Calculations on Hf$_3$Si$_2$ (space group P4/mbm, tetragonal) with optB88-vdW yield a density of states N(E) averaged over approximately E$_F$ ± 0.4 eV of 0.671 states/eV per atom.

With DFT-HSE06, we obtain for a (0001)-oriented surface of MgNiO$_3$ (space group R-3, rhombohedral) (13.5 Å thick layer) an ionization potential of 8.11 eV.

Calculations on a (110)-oriented surface of LiAlO$_2$ (space group I4$_1$/amd, tetragonal) (9.6 Å thick layer) with DFT-HSE06 yield a surface energy γ of 2.09 J/m².

Calculations on Pt substituting for Pd (site 1 of 4) in MoPd9Ag2 (space group P4/mmm) (1 in 18) with DFT-r2SCAN yield a density of states N(E) averaged over approximately E$_F$ ± 0.4 eV of 0.918 states/eV per atom.